| Compound | Symmetry | System | Method | Remark | Result |
|---|---|---|---|---|---|
| Cu₂HgI₄ | P-42m | S substituting for I, 1 of 16 replaced | r²SCAN | - | substitution energy 0.65 eV |
| Pt₃TeS₄Se | R3 | sheet, 2 monolayers | vdW-DF-cx | doubtful | electron affinity 4.14 eV |
| Ga₂NAs | Pm | neutral Ga-site vacancy (site 3 of 6), 24-atom host supercell | r²SCAN | - | largest shift of a host atom 0.389 Å |
| WTa4Nb2 | Cm | - | PET-MAD-S 1.6 (machine-learned potential) | - | shear modulus (Hill average) 35.95 GPa; Young's modulus (Hill average) 99.15 GPa; highest zone-centre vibration of the computed cell 170.4 cm⁻¹; energy of mixing from WNb6 and WTa6 in the C2/m structure -2.674 meV/atom; Poisson's ratio (Hill average) 0.379; longitudinal speed of sound in a polycrystal 3.557 km/s |